Computed values

monoclinic CrAsS$_{4}$ [C2/m, monoclinic]; r2SCAN+rVV10 (remark: doubtful); electron effective mass m*: 0.75 m₀
orthorhombic CoTaSi [Pnma, orthorhombic], Ge-on-Si substitution (GeSi), 1-in-8 replacement; DFT (LDA) (remark: doubtful: it includes the strain energy of another functional's geometry); substitutional energy: 0.9 eV
monoclinic Ag$_{2}$BrCl$_{3}$ [Pm, monoclinic], 2D sheet, 3-layer-thick film; r2SCAN+D3(BJ); average nearest-neighbor distance ⟨d$_{NN}$⟩: 2.486 angstrom; out-of-plane distance between the outermost atoms: 14.45 angstrom; average interlayer spacing: 5.666 angstrom
trigonal Al$_{2}$La$_{3}$Mg [P$\bar{3}$m1, trigonal]; DFT-r2SCAN; V/N: 29 Å3/atom
monoclinic Al$_{3}$Ag$_{4}$ (010) [Cm, monoclinic], 5.9 Å thick layer; DFT-HSE06; calculated VBM–CBM gap: 0.0 eV
hexagonal tantalum diboride, Nb-on-Ta substitution (NbTa), 1-in-8 replacement; LAK; substitutional energy: -0.4 eV
orthorhombic RuTa (110) [Cmmm, orthorhombic], 9.0 Å thick layer; v2-sregTM; electron work function: 4.6 eV
hexagonal GaRuU [P$\bar{6}$2m, hexagonal]; DFT-PBEsol; V/N: 17 Å3/atom